Simulation summary

Within r2SCAN meta-GGA, rhombohedral ordered PbSnS1.5Se0.5 (R3m) (remark: without LO-TO splitting) is found to have a highest Γ-point phonon frequency of 234 1/cm. SrHfO3 (Cmcm) (+3% biaxial strain in the (010) plane, other dimensions held) was studied in GGA-PBEsol (remark: without LO-TO splitting), where its highest Γ-point phonon frequency equals 760 1/cm. B2 InPd (+2.25% uniaxial strain along [111]) was studied in LDA+SOC (remark: without LO-TO splitting), where its highest Γ-point phonon frequency equals 156 1/cm. tetragonal TlK4F5 (I4) (on the lattice of Rb4TlF5) was studied in r2SCAN meta-GGA (remark: without LO-TO splitting), where its highest Γ-point phonon frequency equals 194 1/cm.